{"compound": "C54 TiSi2(001) / CsCl-type RhAl(110) junction", "system": "named from the bottom of the stack upward, surface meshes matched 5:8, strained up to 1% to fit, 23° angle between close-packed rows of adjacent crystals, a and c taken as the shortest and longest axes", "method": "DFT (r2SCAN)", "remark": "an idealized interface", "net Bader charge of the lower TiSi2 layer normalised by area [e/nm²]": 2.0, "Bader net charge per unit area, upper RhAl [e/nm²]": -2.0}
{"compound": "C54 TiSi2(001) / 4 atomic planes of bcc Ta(110) / bcc Mo(110) junction", "system": "stack read upward, surface cells matched 6:15:16, imposed strain up to 4%, close-packed-row misorientation 1° at the first interface and 0° at the second, lattice constants increasing from a to c", "method": "DFT (r2SCAN)", "remark": "an idealized interface", "net Bader charge of the lower TiSi2 layer normalised by area [e/nm²]": -2.4, "net Bader charge per unit area of the Ta [e/nm²]": 4.6, "net Bader charge per unit area of the upper Mo [e/nm²]": -2.1}
{"compound": "C54 TiSi2(001) / 7 atomic planes of Ta-terminated rock-salt TaN(111) / C54 TiSi2(001) junction", "system": "stack read upward, surface cells matched 3:7:3, imposed strain up to 0.4%, close-packed-row misorientation 18° at the first interface and 18° at the second, lattice constants increasing from a to c", "method": "DFT (r2SCAN)", "remark": "an idealized interface; a lower structure may exist", "net Bader charge of the lower TiSi2 layer normalised by area [e/nm²]": -2.1, "Bader charge per area on the TaN (positive = electron deficit) [e/nm²]": 4.2, "Bader net charge per unit area, upper TiSi2 [e/nm²]": -2.1}